Calculated properties

Ti2Rh3 [I4/mmm], (001) facet, 22.4 Å slab by hybrid DFT (HSE06) (remark: doubtful: it includes the strain energy of another functional's geometry) → surface formation energy 1.66 J m-2
Cs5AgBr4 [I4/mmm], (110) surface, 7.2 Å film by DFT (PBEsol) → surface formation energy 0.08 J m-2
Ca6Zn5Ga [Cmmm], (010) facet, 7.6 Å slab by vdW-DF (remark: doubtful: it includes the strain energy of another functional's geometry) → surface formation energy 0.88 J m-2
Mg3La2Pd2 [C2/m], (100) facet, 4.8 Å slab by MACE-MPA-0 (machine-learned potential) → surface formation energy 0.89 J m-2